Relaxed structures from a DFT study of a Ga vacancy near the interface of pseudomorphic Al0.5Ga0.5N on GaN(0001)

They can include metastable forms and reference structures, such as a clean host or a free molecule. Learned potentials proposed many of the starting structures, and made any amorphous part.

A periodic cell (Al80Ga239N320, charge +1), relaxed in HSE06:
639
Lattice="12.7344 11.0283 0 -12.7344 11.0283 0 0 0 25.6158" pbc="T T T"
N -0.005 1.842 0.724
N -4.779 4.593 0.679
N -1.592 4.596 0.723
N 1.587 4.596 0.68
N 4.766 4.603 0.731
N -6.37 7.349 0.68
N -3.183 7.35 0.723
N -0.005 7.352 0.679
N 3.181 7.357 0.723
N 6.365 7.351 0.679
N -11.141 10.111 0.724
N -7.963 10.094 0.686
N -4.775 10.1 0.73
N -1.596 10.109 0.679
N 1.591 10.112 0.723
N 4.772 10.108 0.679
N 7.96 10.11 0.723
N 11.141 10.11 0.679
N -9.567 12.872 0.686
N -3.175 12.873 0.688
N 0.006 12.869 0.724
N 3.182 12.865 0.679
N 6.368 12.867 0.723
N 9.546 12.865 0.679
N -4.766 15.63 0.689
N -1.588 15.626 0.725
N 1.59 15.621 0.679
N 4.777 15.623 0.724
N -3.178 18.386 0.724
N -0.001 18.38 0.679
N 3.184 18.376 0.724
N -6.372 12.868 0.962
Ga -3.191 3.672 1.335
Ga -4.781 6.425 1.337
Ga -1.587 6.434 1.349
Ga 1.583 6.434 1.337
Ga -0.004 9.187 1.335
Ga 3.187 9.198 1.349
Ga 6.361 9.192 1.334
Ga 9.556 9.199 1.349
Ga -8.02 11.913 1.343
Ga -1.58 11.941 1.342
Ga 4.771 11.945 1.334
Ga 11.131 11.945 1.336
Ga 1.601 11.951 1.349
Ga 7.962 11.951 1.348
Ga 3.18 14.7 1.335
Ga 6.371 14.705 1.348
Ga -4.776 17.477 1.342
Ga 1.584 17.454 1.337
Ga -0.009 20.215 1.335
Ga -0.001 3.681 1.351
Ga 3.168 3.68 1.352
Ga 4.775 6.453 1.354
Ga -9.56 9.179 1.355
Ga -6.373 9.176 1.352
Ga -3.169 9.182 1.353
Ga -11.157 11.946 1.355
Ga -4.721 11.922 1.356
Ga -3.179 14.709 1.354
Ga 0.009 14.708 1.351
Ga -6.363 14.768 1.358
Ga -1.584 17.468 1.351
Ga 4.779 17.459 1.35
N -3.187 3.675 3.294
N 0 3.678 3.304
N 3.179 3.677 3.303
N -4.778 6.432 3.295
N -1.591 6.434 3.303
N 1.588 6.433 3.295
N 4.775 6.437 3.304
N -9.552 9.19 3.305
N -6.37 9.188 3.302
N -3.182 9.19 3.304
N -0.003 9.19 3.294
N 3.184 9.192 3.302
N 6.364 9.19 3.294
N 9.552 9.193 3.303
N -11.144 11.948 3.305
N -7.969 11.942 3.299
N -4.769 11.946 3.307
N -1.593 11.946 3.297
N 1.593 11.949 3.303
N 4.773 11.946 3.294
N 7.959 11.948 3.302
N 11.139 11.947 3.295
N -6.366 14.714 3.309
N -3.185 14.705 3.303
N 0.001 14.706 3.304
N 3.181 14.703 3.294
N 6.368 14.705 3.302
N -4.777 17.463 3.297
N -1.591 17.463 3.304
N 1.588 17.46 3.296
N 4.776 17.462 3.304
N -0.003 20.218 3.295
Ga -0.006 1.839 3.936
Ga -4.776 4.594 3.936
Ga -1.596 4.595 3.934
Ga 1.587 4.599 3.941
Ga 4.768 4.601 3.942
Ga -6.367 7.347 3.941
Ga -3.185 7.349 3.935
Ga -0.001 7.354 3.937
Ga 3.179 7.355 3.935
Ga 6.367 7.357 3.939
Ga -11.147 10.108 3.937
Ga -7.962 10.102 3.945
Ga -4.775 10.102 3.941
Ga -1.59 10.109 3.939
Ga 1.59 10.11 3.933
Ga 4.775 10.111 3.936
Ga 7.957 10.11 3.933
Ga 11.142 10.111 3.937
Ga -9.559 12.869 3.945
Ga -6.37 12.866 3.932
Ga -3.176 12.869 3.945
Ga 0.002 12.867 3.936
Ga 3.185 12.867 3.936
Ga 6.365 12.866 3.932
Ga 9.549 12.867 3.936
Ga -4.77 15.631 3.946
Ga -1.588 15.626 3.939
Ga 1.594 15.623 3.938
Ga 4.774 15.621 3.933
Ga -3.183 18.384 3.936
Ga 0.001 18.382 3.938
Ga 3.181 18.376 3.936
N -0.002 1.838 5.892
N -4.776 4.595 5.892
N -1.594 4.595 5.891
N 1.59 4.596 5.895
N 4.773 4.596 5.894
N -6.368 7.352 5.895
N -3.185 7.352 5.892
N -0.001 7.353 5.893
N 3.182 7.352 5.892
N 6.366 7.353 5.894
N -11.144 10.109 5.892
N -7.96 10.109 5.896
N -4.777 10.109 5.894
N -1.593 10.11 5.894
N 1.59 10.109 5.891
N 4.774 10.109 5.892
N 7.957 10.109 5.89
N 11.142 10.11 5.893
N -9.552 12.867 5.896
N -6.369 12.866 5.887
N -3.184 12.867 5.896
N -0.002 12.866 5.892
N 3.183 12.866 5.892
N 6.366 12.866 5.89
N 9.55 12.867 5.892
N -4.776 15.624 5.896
N -1.593 15.624 5.894
N 1.591 15.624 5.893
N 4.774 15.623 5.891
N -3.185 18.381 5.892
N -0.001 18.381 5.893
N 3.182 18.38 5.892
Ga -3.185 3.676 6.527
Ga -0.003 3.676 6.529
Ga 3.181 3.678 6.531
Ga -4.776 6.432 6.529
Ga -1.593 6.433 6.528
Ga 1.59 6.435 6.529
Ga 4.773 6.435 6.53
Ga -9.554 9.189 6.53
Ga -6.368 9.189 6.531
Ga -3.184 9.189 6.53
Ga 0 9.19 6.528
Ga 3.182 9.191 6.527
Ga 6.366 9.192 6.528
Ga 9.549 9.191 6.528
Ga -11.146 11.947 6.53
Ga -7.96 11.948 6.53
Ga -4.777 11.947 6.53
Ga -1.591 11.947 6.53
Ga 1.591 11.947 6.527
Ga 4.775 11.948 6.527
Ga 7.957 11.947 6.526
Ga 11.141 11.948 6.528
Ga -6.369 14.704 6.53
Ga -3.183 14.706 6.531
Ga 0 14.704 6.529
Ga 3.183 14.704 6.527
Ga 6.366 14.704 6.527
Ga -4.776 17.464 6.53
Ga -1.593 17.462 6.529
Ga 1.591 17.461 6.528
Ga 4.773 17.46 6.529
Ga -0.002 20.219 6.529
N -3.185 3.676 8.483
N -0.002 3.676 8.486
N 3.182 3.676 8.485
N -4.777 6.433 8.484
N -1.594 6.433 8.486
N 1.591 6.434 8.484
N 4.774 6.433 8.487
N -9.552 9.19 8.487
N -6.368 9.191 8.485
N -3.185 9.19 8.487
N -0.001 9.191 8.483
N 3.182 9.19 8.485
N 6.366 9.19 8.483
N 9.549 9.19 8.486
N -11.144 11.947 8.487
N -7.96 11.948 8.484
N -4.778 11.948 8.486
N -1.593 11.947 8.485
N 1.59 11.947 8.485
N 4.774 11.947 8.482
N 7.957 11.947 8.485
N 11.141 11.947 8.483
N -6.369 14.704 8.486
N -3.185 14.705 8.485
N -0.002 14.704 8.487
N 3.182 14.704 8.483
N 6.366 14.704 8.485
N -4.777 17.462 8.485
N -1.593 17.461 8.487
N 1.591 17.462 8.484
N 4.774 17.461 8.486
N -0.001 20.219 8.484
Ga -0.003 1.837 9.121
Ga -4.776 4.595 9.117
Ga -1.595 4.595 9.12
Ga 1.591 4.596 9.119
Ga 4.773 4.595 9.122
Ga -6.368 7.352 9.118
Ga -3.186 7.351 9.121
Ga -0.001 7.353 9.118
Ga 3.181 7.352 9.121
Ga 6.367 7.354 9.119
Ga -11.146 10.109 9.121
Ga -7.96 10.11 9.119
Ga -4.778 10.109 9.122
Ga -1.592 10.11 9.119
Ga 1.589 10.109 9.12
Ga 4.775 10.11 9.117
Ga 7.956 10.109 9.12
Ga 11.142 10.11 9.118
Ga -9.551 12.867 9.119
Ga -6.37 12.866 9.123
Ga -3.184 12.867 9.119
Ga -0.002 12.866 9.121
Ga 3.184 12.867 9.117
Ga 6.365 12.866 9.119
Ga 9.55 12.867 9.117
Ga -4.776 15.624 9.119
Ga -1.594 15.623 9.121
Ga 1.592 15.624 9.118
Ga 4.773 15.622 9.12
Ga -3.186 18.381 9.121
Ga 0 18.381 9.118
Ga 3.181 18.379 9.121
N -0.004 1.837 11.08
N -4.775 4.596 11.073
N -1.596 4.594 11.079
N 1.592 4.596 11.075
N 4.772 4.593 11.081
N -6.367 7.353 11.074
N -3.188 7.351 11.08
N 0 7.353 11.074
N 3.18 7.351 11.08
N 6.368 7.353 11.075
N -11.146 10.108 11.08
N -7.958 10.111 11.075
N -4.78 10.108 11.081
N -1.591 10.11 11.075
N 1.588 10.108 11.079
N 4.776 10.11 11.073
N 7.955 10.108 11.079
N 11.143 10.11 11.074
N -9.55 12.867 11.075
N -6.371 12.865 11.081
N -3.183 12.867 11.075
N -0.004 12.865 11.08
N 3.184 12.867 11.073
N 6.363 12.865 11.079
N 9.551 12.867 11.073
N -4.775 15.624 11.075
N -1.596 15.622 11.08
N 1.593 15.625 11.074
N 4.772 15.622 11.079
N -3.188 18.379 11.08
N 0.001 18.382 11.074
N 3.18 18.379 11.08
Ga -3.188 3.674 11.716
Ga 0 3.677 11.706
Ga 3.18 3.675 11.717
Ga -4.779 6.431 11.716
Ga -1.591 6.434 11.706
Ga 1.588 6.432 11.716
Ga 4.776 6.435 11.706
Ga -9.551 9.191 11.706
Ga -6.371 9.188 11.717
Ga -3.183 9.191 11.706
Ga -0.003 9.189 11.716
Ga 3.184 9.192 11.705
Ga 6.363 9.19 11.716
Ga 9.551 9.192 11.705
Ga -11.143 11.948 11.706
Ga -7.963 11.946 11.718
Ga -4.775 11.948 11.707
Ga -1.595 11.946 11.717
Ga 1.593 11.948 11.705
Ga 4.772 11.946 11.716
Ga 7.959 11.948 11.705
Ga 11.138 11.946 11.716
Ga -6.367 14.706 11.707
Ga -3.187 14.703 11.718
Ga 0.001 14.705 11.705
Ga 3.18 14.703 11.716
Ga 6.368 14.705 11.705
Ga -4.779 17.46 11.717
Ga -1.591 17.463 11.706
Ga 1.588 17.46 11.716
Ga 4.776 17.462 11.705
Ga -0.004 20.217 11.716
N -3.215 3.659 13.683
N 0.029 3.694 13.66
N 3.152 3.659 13.686
N -4.807 6.415 13.683
N 1.56 6.416 13.684
N -1.562 6.451 13.66
N 4.805 6.451 13.661
N -9.521 9.208 13.661
N -6.399 9.173 13.686
N -3.154 9.208 13.661
N -0.031 9.173 13.683
N 3.213 9.208 13.66
N 6.336 9.173 13.683
N 9.58 9.208 13.66
N -7.99 11.93 13.686
N -1.623 11.93 13.684
N 4.744 11.93 13.683
N 11.111 11.93 13.684
N -11.113 11.965 13.661
N -4.746 11.965 13.663
N 1.622 11.965 13.66
N 7.988 11.965 13.659
N -6.338 14.722 13.663
N -3.215 14.687 13.686
N 0.03 14.722 13.66
N 3.152 14.687 13.683
N 6.397 14.722 13.659
N -4.807 17.444 13.685
N 1.561 17.444 13.684
N -1.562 17.48 13.66
N 4.805 17.479 13.66
N -0.031 20.201 13.684
Ga 0 1.84 14.276
Al -4.778 4.594 14.263
Ga -1.591 4.596 14.276
Al 1.588 4.595 14.263
Ga 4.777 4.597 14.277
Al -6.369 7.35 14.263
Ga -3.182 7.353 14.276
Al -0.003 7.352 14.263
Ga 3.184 7.355 14.276
Al 6.365 7.353 14.263
Ga -11.142 10.111 14.276
Al -7.962 10.108 14.264
Ga -4.774 10.11 14.277
Al -1.593 10.108 14.263
Ga 1.593 10.111 14.276
Al 4.773 10.109 14.263
Ga 7.96 10.111 14.277
Al 11.14 10.109 14.264
Al -9.554 12.866 14.264
Ga -6.366 12.868 14.278
Al -3.185 12.865 14.264
Ga 0.002 12.868 14.276
Al 3.182 12.866 14.263
Ga 6.369 12.868 14.276
Al 9.548 12.866 14.263
Al -4.778 15.624 14.264
Ga -1.589 15.626 14.275
Al 1.59 15.623 14.263
Ga 4.777 15.624 14.276
Ga -3.182 18.383 14.276
Al -0.002 18.38 14.263
Ga 3.185 18.381 14.276
N 0.027 1.855 16.235
N -4.809 4.576 16.16
N -1.565 4.612 16.235
N 1.557 4.577 16.16
N 4.803 4.612 16.238
N -6.4 7.332 16.16
N -0.034 7.334 16.161
N 6.334 7.335 16.16
N -3.156 7.368 16.235
N 3.211 7.37 16.235
N -11.115 10.126 16.235
N -7.993 10.091 16.163
N -4.747 10.126 16.238
N -1.624 10.09 16.16
N 1.62 10.126 16.236
N 4.742 10.091 16.16
N 7.987 10.126 16.236
N 11.11 10.091 16.16
N -9.584 12.847 16.163
N -3.217 12.847 16.163
N 3.151 12.848 16.16
N 9.517 12.848 16.16
N -6.339 12.883 16.241
N 0.029 12.883 16.235
N 6.395 12.883 16.235
N -4.809 15.606 16.163
N -1.562 15.641 16.234
N 1.559 15.605 16.16
N 4.803 15.639 16.235
N -3.155 18.398 16.235
N -0.033 18.362 16.16
N 3.212 18.396 16.235
Ga -3.194 3.671 16.801
Al 0.003 3.679 16.797
Ga 3.171 3.672 16.797
Ga -4.785 6.426 16.801
Al -1.587 6.436 16.797
Ga 1.581 6.429 16.801
Al 4.779 6.44 16.795
Al -9.549 9.192 16.796
Ga -6.378 9.182 16.797
Al -3.177 9.191 16.795
Ga -0.009 9.185 16.801
Al 3.188 9.194 16.797
Ga 6.357 9.187 16.802
Al 9.555 9.195 16.797
Al -11.141 11.95 16.796
Ga -7.97 11.942 16.8
Ga -1.598 11.941 16.798
Ga 4.766 11.942 16.802
Ga 11.132 11.942 16.801
Al -4.77 11.95 16.797
Al 1.597 11.95 16.797
Al 7.963 11.951 16.797
Al -6.363 14.709 16.798
Ga -3.19 14.701 16.796
Al 0.006 14.708 16.797
Ga 3.174 14.699 16.801
Al 6.372 14.707 16.797
Ga -4.785 17.46 16.799
Al -1.586 17.466 16.797
Ga 1.582 17.456 16.801
Al 4.78 17.463 16.797
Ga -0.011 20.213 16.801
N 0.032 3.696 18.693
N -1.558 6.452 18.693
N 4.808 6.457 18.692
N -9.52 9.208 18.692
N -3.147 9.208 18.691
N 3.217 9.211 18.693
N 9.585 9.211 18.693
N -11.112 11.966 18.692
N -4.743 11.967 18.7
N 1.626 11.967 18.693
N 7.992 11.967 18.693
N -6.334 14.724 18.701
N 0.035 14.724 18.693
N 6.401 14.723 18.693
N -1.557 17.482 18.693
N 4.808 17.479 18.693
N -3.216 3.658 18.762
N 3.147 3.66 18.759
N -4.807 6.414 18.762
N 1.559 6.416 18.763
N -6.4 9.168 18.758
N -0.032 9.172 18.763
N 6.335 9.173 18.763
N -7.991 11.929 18.769
N -1.621 11.928 18.759
N 4.744 11.929 18.762
N 11.109 11.93 18.762
N -3.212 14.689 18.756
N 3.152 14.686 18.762
N -4.807 17.447 18.76
N 1.56 17.443 18.762
N -0.032 20.201 18.763
Ga 0.004 1.844 19.328
Al -4.782 4.59 19.328
Ga -1.586 4.599 19.329
Al 1.581 4.594 19.327
Ga 4.774 4.606 19.316
Al -6.374 7.344 19.327
Al -0.007 7.35 19.328
Ga -3.176 7.354 19.328
Ga 3.189 7.36 19.328
Al 6.361 7.352 19.328
Ga -11.136 10.114 19.328
Al -7.966 10.099 19.32
Ga -4.767 10.103 19.315
Al -1.596 10.106 19.327
Ga 1.6 10.115 19.329
Al 4.769 10.107 19.329
Ga 7.966 10.115 19.329
Al 11.136 10.107 19.328
Al -9.564 12.866 19.32
Ga -6.361 12.871 19.319
Al -3.181 12.868 19.316
Ga 0.011 12.872 19.327
Al 3.179 12.863 19.328
Ga 6.375 12.871 19.329
Al 9.543 12.863 19.328
Al -4.773 15.626 19.316
Ga -1.58 15.631 19.327
Al 1.588 15.62 19.328
Ga 4.783 15.626 19.329
Ga -3.174 18.388 19.327
Al -0.005 18.378 19.328
Ga 3.191 18.382 19.328
N -4.811 4.574 21.223
N 1.554 4.577 21.224
N -6.403 7.329 21.223
N -0.037 7.334 21.223
N 6.332 7.33 21.224
N -7.993 10.083 21.215
N -1.629 10.091 21.224
N 4.74 10.089 21.223
N 11.108 10.09 21.223
N 3.15 12.846 21.222
N 9.514 12.846 21.223
N -9.591 12.851 21.215
N -3.211 12.854 21.209
N -4.801 15.607 21.21
N 1.558 15.603 21.222
N -0.033 18.362 21.223
N 0.027 1.857 21.291
N -1.564 4.613 21.292
N 4.798 4.615 21.28
N -3.154 7.368 21.292
N 3.212 7.371 21.292
N -11.111 10.128 21.294
N -4.748 10.119 21.279
N 1.621 10.127 21.292
N 7.989 10.127 21.293
N -6.338 12.884 21.32
N 0.033 12.885 21.291
N 6.397 12.883 21.292
N -1.559 15.643 21.293
N 4.806 15.639 21.292
N -3.151 18.4 21.292
N 3.214 18.395 21.291
Ga -6.378 9.178 21.85
Ga -7.973 11.939 21.818
Al -4.76 11.944 21.802
Al -6.362 14.719 21.804
Ga -3.195 3.669 21.859
Al 0.001 3.68 21.859
Ga 3.167 3.674 21.851
Ga -4.785 6.423 21.857
Al -1.588 6.435 21.859
Ga 1.579 6.431 21.857
Al 4.778 6.44 21.856
Al -9.549 9.188 21.856
Al -3.178 9.19 21.855
Ga -0.01 9.185 21.858
Al 3.188 9.196 21.86
Ga 6.357 9.187 21.859
Al 9.556 9.197 21.859
Ga -1.595 11.944 21.853
Ga 4.766 11.942 21.859
Ga 11.129 11.942 21.857
Al -11.144 11.951 21.856
Al 1.6 11.95 21.859
Al 7.963 11.95 21.861
Ga -3.188 14.703 21.852
Al 0.009 14.708 21.858
Ga 3.175 14.697 21.859
Al 6.372 14.705 21.861
Ga -4.781 17.462 21.854
Al -1.584 17.468 21.859
Ga 1.581 17.454 21.857
Al 4.779 17.46 21.859
Ga -0.011 20.213 21.858
N -8.231 11.79 23.75
N -4.518 11.844 23.685
N -6.328 14.979 23.688
N -3.219 3.656 23.819
N 0.03 3.698 23.757
N 3.138 3.663 23.819
N -4.808 6.409 23.819
N 1.554 6.418 23.819
N -1.556 6.452 23.756
N 4.804 6.463 23.757
N -9.53 9.191 23.756
N -6.402 9.158 23.819
N -3.145 9.201 23.756
N -0.035 9.172 23.819
N 3.217 9.214 23.756
N 6.332 9.172 23.82
N 9.587 9.217 23.756
N -1.607 11.93 23.818
N 4.743 11.927 23.819
N 11.101 11.929 23.818
N -11.131 11.967 23.756
N 1.633 11.967 23.756
N 7.992 11.967 23.757
N -3.207 14.692 23.821
N 0.039 14.725 23.756
N 3.151 14.683 23.819
N 6.402 14.723 23.757
N 1.554 17.436 23.818
N -4.798 17.459 23.818
N -1.554 17.486 23.757
N 4.809 17.476 23.757
N -0.037 20.199 23.82
Ga -0.018 1.845 24.388
Al -4.78 4.588 24.396
Ga -1.592 4.598 24.387
Al 1.571 4.604 24.397
Ga 4.728 4.624 24.411
Al -6.371 7.33 24.397
Ga -3.176 7.341 24.388
Al -0.007 7.353 24.395
Ga 3.178 7.367 24.388
Al 6.364 7.356 24.396
Al -7.972 10.029 24.42
Ga -11.145 10.109 24.388
Ga -4.776 10.055 24.41
Al -1.593 10.107 24.395
Ga 1.597 10.114 24.387
Al 4.772 10.109 24.395
Ga 7.963 10.115 24.387
Al 11.138 10.111 24.395
Al -9.627 12.897 24.42
Al -3.121 12.899 24.422
Ga 0.026 12.873 24.388
Al 3.185 12.863 24.395
Ga 6.372 12.868 24.387
Al 9.541 12.864 24.395
Ga -1.566 15.638 24.389
Al 1.592 15.618 24.396
Ga 4.781 15.62 24.387
Al -4.716 15.664 24.423
Ga -3.165 18.401 24.388
Al -0.001 18.381 24.396
Ga 3.182 18.362 24.388
